First-principles data

formula	system	functional	remark	binding energy (positive if bound) relative to 3 free H atoms (charge +3 before and after) [eV]	binding energy (positive if bound) relative to 3 free H atoms (charge +2 before and after) [eV]	binding energy (positive if bound) relative to 3 free H atoms (charge +1 before and after) [eV]	binding energy (positive if bound) relative to 3 free H atoms (Fermi level at mid-gap of GaN) [eV]
Ga vacancy-3H complex in the near-interface region of Al$_{2}$O$_{3}$ on GaN(0001)	interface 1 (Al$_{2}$O$_{3}$ on Ga-polar GaN(0001)), 0.8 Å into the GaN	HSE06	one site in one model; the defect moves or rebonds away from this site; includes a wider rearrangement of the stack; not checked against measurements	10.17	10.28	12.67	13.57